DFT results

Calculations on Au2 Ga2 S1 Se3 (C2, #5) with SevenNet-0 (machine-learned potential) yield a shear modulus (VRH average) of 12.34 GPa, a Hill Young's modulus EH of 33.91 GPa, a ν (Hill average) of 0.374, a polycrystalline P-wave velocity of 2.987 km/s, an aggregate shear-wave velocity VS of 1.340 km/s and a Debye temperature from elastic constants of 155.5 K.
With MACE-MPA-0 (machine-learned potential), we obtain for Ca1 Cu1 La1 Pd1 (F-43m, #216) a shear modulus (VRH average) of 18.75 GPa, a Hill Young's modulus EH of 50.13 GPa, a single-crystal elastic constant C11 of 85.75 GPa, a single-crystal elastic constant C12 of 33.85 GPa, a single-crystal elastic constant C44 of 15.05 GPa and a ν (Hill average) of 0.337.
With PET-OMat-S+D3(BJ) (machine-learned potential), we obtain for Al5 As7 Ga2 (R3m, #160) a shear modulus (VRH average) of 39.55 GPa, a Hill Young's modulus EH of 100.1 GPa, a ν (Hill average) of 0.266, a calculated Vickers hardness (empirical relation) of 5.972 GPa, a polycrystalline P-wave velocity of 5.465 km/s and an aggregate shear-wave velocity VS of 3.087 km/s.
With MACE-MPA-0 (machine-learned potential), we obtain for C1 Ga1 Ta1 Zr1 (P-3m1, #164) a shear modulus (VRH average) of 89.50 GPa, a Hill Young's modulus EH of 223.5 GPa, a single-crystal elastic constant C11 of 268.7 GPa, a single-crystal elastic constant C12 of 93.87 GPa, a single-crystal elastic constant C13 of 95.97 GPa and a single-crystal elastic constant C33 of 228.6 GPa.
With PET-OMat-S (machine-learned potential), we obtain for Cu2 Ga1 In1 Mg1 S5 (Cm, #8) a shear modulus (VRH average) of 26.26 GPa, a Hill Young's modulus EH of 69.46 GPa, a highest zone-center phonon frequency of the computed cell of 376.3 1/cm, an alloy formation enthalpy from the Cm parent compounds MgCu2In2S5 and MgCu2Ga2S5 of 3.544 meV atom⁻¹, a ν (Hill average) of 0.323 and a polycrystalline P-wave velocity of 5.042 km/s.
Calculations on As3 Co2 Ni3 Pd1 (Amm2, #38) with PET-OMat-S (machine-learned potential) yield a shear modulus (VRH average) of 44.98 GPa, a Hill Young's modulus EH of 123.6 GPa, a highest zone-center phonon frequency of the computed cell of 302.8 1/cm, an alloy formation enthalpy from the P-62m parent compounds CoNiAs and PdNiAs of 4.524 meV atom⁻¹, a ν (Hill average) of 0.374 and a polycrystalline P-wave velocity of 4.984 km/s.
With PET-OMat-S (machine-learned potential), we obtain for Ag2 Pb1 Se2 Te1 (Cmc21, #36) a shear modulus (VRH average) of 9.08 GPa, a Hill Young's modulus EH of 25.25 GPa, a ν (Hill average) of 0.391, a polycrystalline P-wave velocity of 2.852 km/s, an aggregate shear-wave velocity VS of 1.208 km/s and a Debye temperature from elastic constants of 128.7 K.
Calculations on In1 Pd2 Zr1 (P63/mmc, #194) with PET-OMAD-S (machine-learned potential) yield a shear modulus (VRH average) of 41.41 GPa, a Hill Young's modulus EH of 113.1 GPa, a single-crystal elastic constant C11 of 209.8 GPa, a single-crystal elastic constant C12 of 119.0 GPa, a single-crystal elastic constant C13 of 95.89 GPa and a single-crystal elastic constant C33 of 224.5 GPa.
With PET-OMat-S (machine-learned potential), we obtain for Si4 Sr1 Y1 (I-4m2, #119) a shear modulus (VRH average) of 26.85 GPa, a Hill Young's modulus EH of 71.02 GPa, a single-crystal elastic constant C11 of 84.83 GPa, a single-crystal elastic constant C12 of 45.79 GPa, a single-crystal elastic constant C13 of 52.31 GPa and a single-crystal elastic constant C33 of 154.0 GPa.
Calculations on Al1 Ga1 In2 P2 Sb2 (Cm, #8) with PET-OMAD-S (machine-learned potential) yield a shear modulus (VRH average) of 26.89 GPa, a Hill Young's modulus EH of 69.61 GPa, a highest zone-center phonon frequency of the computed cell of 370.2 1/cm, an alloy formation enthalpy from the Cm parent compounds InAlPSb and InGaPSb of -6.333 meV atom⁻¹, a ν (Hill average) of 0.294 and a calculated Vickers hardness (empirical relation) of 4.060 GPa.
Calculations on La1 Se4 Y1 (C2/m, #12) with GGA-PBEsol yield a shear modulus (VRH average) of 16.06 GPa, a Hill Young's modulus EH of 44.26 GPa, a highest zone-center phonon frequency of the computed cell of 271.5 1/cm, a ν (Hill average) of 0.378, a polycrystalline P-wave velocity of 3.863 km/s and an aggregate shear-wave velocity VS of 1.712 km/s.
Calculations on BeSiBi2 (I-42d) with GGA-PBEsol yield a shear modulus (VRH average) of 31.96 GPa, a Hill Young's modulus EH of 79.45 GPa, a single-crystal elastic constant C11 of 80.73 GPa, a single-crystal elastic constant C12 of 38.00 GPa, a single-crystal elastic constant C13 of 35.83 GPa and a single-crystal elastic constant C33 of 82.84 GPa.
Calculations on In2GaAlSb3As (P1) with PET-OMat-S+D3(BJ) (machine-learned potential) yield a shear modulus (VRH average) of 24.61 GPa, a Hill Young's modulus EH of 63.39 GPa, a highest zone-center phonon frequency of the computed cell of 330.1 1/cm, an alloy formation enthalpy from the I-4 parent compounds In2GaAlAs4 and In2GaAlSb4 of 7.554 meV atom⁻¹, a ν (Hill average) of 0.288 and a calculated Vickers hardness (empirical relation) of 3.716 GPa.
Calculations on Pd3 Pt1 W2 (Pmm2, #25) with PET-OMAD-S (machine-learned potential) yield a shear modulus (VRH average) of 119.6 GPa, a Hill Young's modulus EH of 311.7 GPa, a ν (Hill average) of 0.303, a polycrystalline P-wave velocity of 5.047 km/s, an aggregate shear-wave velocity VS of 2.683 km/s and a Debye temperature from elastic constants of 364.4 K.
With PET-OMAD-S (machine-learned potential), we obtain for BaCuSi2 (R-3m) a shear modulus (VRH average) of 34.71 GPa, a Hill Young's modulus EH of 88.02 GPa, a single-crystal elastic constant C11 of 107.3 GPa, a single-crystal elastic constant C12 of 60.29 GPa, a single-crystal elastic constant C13 of 30.96 GPa and a single-crystal elastic constant C33 of 111.8 GPa.
Calculations on Ag1 Au4 (I4/mmm, #139) with EAM (force field) yield a shear modulus (VRH average) of 29.82 GPa, a Hill Young's modulus EH of 83.88 GPa, a single-crystal elastic constant C11 of 203.3 GPa, a single-crystal elastic constant C12 of 110.2 GPa, a single-crystal elastic constant C13 of 137.6 GPa and a single-crystal elastic constant C33 of 166.9 GPa.